{"compound": "CrPtNi3 (010)", "space_group": "C2/m", "system": "5.4 Å slab", "method": "MACE-MPA-0 (machine-learned potential)", "surface energy per unit area [J/m2]": 2.33}
{"compound": "Ba2BiAs5", "space_group": "Cm", "method": "DFT-PBEsol", "calculated electronic band gap [eV]": 0.00}